First-principles data

[r2SCAN meta-GGA] NaCeAgS3 in P21/m: d_NN(Ag–S) = 2.50 Å, d_NN(Ce–S) = 2.64 Å, d_NN(Na–S) = 2.82 Å
[r2SCAN+U] Ba2LaCu3O6 in P4/mmm: d_NN(Cu–O) = 1.81 Å, d_NN(La–O) = 2.52 Å, d_NN(Ba–O) = 2.81 Å
[r2SCAN meta-GGA] Sc2ZnAl5 intermetallic in No. 55: d_NN(Zn–Al) = 2.86 Å, d_NN(Sc–Al) = 2.87 Å
[r2SCAN meta-GGA] vanadium chromium manganese boride (V2CrMn5B2) in No. 127: d_NN(Mn–B) = 2.11 Å, d_NN(V–B) = 2.43 Å, d_NN(Cr–Mn) = 2.45 Å
[r2SCAN meta-GGA] BaAu5In in I-4m2: d_NN(Au–In) = 2.79 Å, nearest-neighbour spacing d(Au–Au) = 2.82 Å, d_NN(Ba–Au) = 3.21 Å
[r2SCAN+rVV10] Na2SmYTe4 in P2/m: d_NN(Y–Te) = 3.09 Å, d_NN(Sm–Te) = 3.13 Å, d_NN(Na–Te) = 3.20 Å
[r2SCAN+U+rVV10] cesium sodium cobalt iodide (CsNaCoI4) in No. 11: d_NN(Co–I) = 2.58 Å, d_NN(Na–I) = 3.09 Å, d_NN(Cs–I) = 3.69 Å
[r2SCAN meta-GGA] titanium iron arsenide (Ti4Fe2As3) in No. 38: d_NN(Fe–As) = 2.40 Å, d_NN(Ti–As) = 2.48 Å